{"formula": "Co1 Nb1 Ni1 Si2", "sg": "I-4m2", "case": "(100) facet, 3.6 Å thick film", "xc": "DFT (PBE)", "density of states within about 0.2 eV of the Fermi level [states/eV per atom]": 1.144}
{"formula": "scandium oxide (Sc2O3)", "case": "thin film exposing the (0001) face, ≈7 Å thick, O → S substitution at the outermost O sites", "xc": "DFT-LDA", "density of states within about 0.2 eV of the Fermi level [states/eV per atom]": 0.232}
{"formula": "Al1 Ge2 Sn1 Y2", "sg": "C2/m", "xc": "DFT (PBE)", "density of states within about 0.2 eV of the Fermi level [states/eV per atom]": 0.409}
{"formula": "gold (Au)", "xc": "MS2", "density of states within about 0.2 eV of the Fermi level [states/eV per atom]": 0.280, "mean Fermi velocity [10⁵ m/s]": 13.56}
{"formula": "γ-MoC", "sg": "P-6m2", "xc": "LDA (VWN)", "density of states within about 0.2 eV of the Fermi level [states/eV per atom]": 0.217, "mean Fermi velocity [10⁵ m/s]": 5.532}
{"formula": "Ag1 Al1 Sb2 Se5", "sg": "P3m1", "xc": "r²SCAN+rVV10", "density of states within about 0.2 eV of the Fermi level [states/eV per atom]": 0.135}
{"formula": "1T-chromium ditelluride", "xc": "LDA (VWN)", "density of states within about 0.2 eV of the Fermi level [states/eV per atom]": 0.531, "mean Fermi velocity [10⁵ m/s]": 4.904, "spin polarisation near the Fermi level [%]": 53.08, "largest spin moment on one atom [μB]": 2.593}
{"formula": "Co", "sg": "Fm-3m", "case": "(001) surface, 8.7 Å film", "xc": "RPBE", "density of states within about 0.2 eV of the Fermi level [states/eV per atom]": 1.177, "spin polarisation near the Fermi level [%]": -77.86, "largest spin moment on one atom [μB]": 1.813}
{"formula": "Ti2AlC MAX phase", "sg": "P63/mmc", "xc": "WC", "density of states within about 0.2 eV of the Fermi level [states/eV per atom]": 0.345}
{"formula": "Cu1 Ge2 Sr1 Zn1", "sg": "I-4m2", "case": "(100) facet, 4.2 Å thick film", "xc": "DFT-LDA", "remark": "doubtful", "density of states within about 0.2 eV of the Fermi level [states/eV per atom]": 0.382}
{"formula": "orthorhombic TiNiSi", "case": "(001) facet, 3.5 Å thick film", "xc": "DFT (PBE)", "density of states within about 0.2 eV of the Fermi level [states/eV per atom]": 1.174}
{"formula": "Cd2NF", "sg": "R-3m", "case": "(11-20) surface, 6.9 Å film", "xc": "DFT (PBEsol)", "remark": "doubtful", "density of states within about 0.2 eV of the Fermi level [states/eV per atom]": 0.189}
{"formula": "copper (Cu)", "case": "(111) facet, 4.2 Å thick film", "xc": "DFT (PBE)", "density of states within about 0.2 eV of the Fermi level [states/eV per atom]": 0.348}
{"formula": "C1 Hf2 N2 Ti1", "sg": "P-3m1", "case": "(10-10) facet, 8.3 Å thick film", "xc": "DFT (PBE)", "density of states within about 0.2 eV of the Fermi level [states/eV per atom]": 0.431}
{"formula": "Ni1 Se1 Te1", "sg": "P3m1", "xc": "DFT (r2SCAN)", "density of states within about 0.2 eV of the Fermi level [states/eV per atom]": 0.441, "mean Fermi velocity [10⁵ m/s]": 5.604}
{"formula": "C2 Mo1 Ti1", "sg": "R-3m", "case": "(11-20) facet, 9.1 Å thick film", "xc": "DFT (PBEsol)", "density of states within about 0.2 eV of the Fermi level [states/eV per atom]": 0.425}